DFT results

We ran MACE-MPA-0+D3(BJ) (machine-learned potential) on orthorhombic MgSiO$_{3}$ perovskite and found that its formation energy is -2.88 eV per atom. When it is measured, the formation enthalpy is -1445.1 kJ/mol, or -2.9955 eV/atom (perovskite, 298.15 K).

When W$_{3}$MoS$_{6}$Se$_{2}$ (Imm2) is calculated with r2SCAN+rVV10 (remark: doubtful: it includes the strain energy of another functional's geometry), the formation energy is -0.89 eV per atom.

When KIn$_{2}$CAs (P4mm) is calculated with r2SCAN, the formation energy is 0.32 eV per atom.

When Nb$_{2}$S$_{3}$Se (P3m1) is calculated with PBE (remark: doubtful: it includes the strain energy of another functional's geometry), the formation energy is -1.00 eV per atom.